r2SCAN on HSE06 geometries predicts that a gallium–tantalum defect pair (Ga_Zr–Ta_Zr) in monoclinic ZrO2 (charge -1, spin 1/2, about C1 symmetry, nucleus: Zr with 7 O at 2.04 to 2.28 Å, 3.42 Å from the atom with the most spin) (remark: hardly checked against measurements for such a metal; the isotropic part is numerically unsure by about 3 MHz; the isotropic part lacks core polarization; in a test radical the isotropic part was over 25% off the all-electron value) has a ⁹¹Zr isotropic hyperfine coupling constant of -10.4 MHz.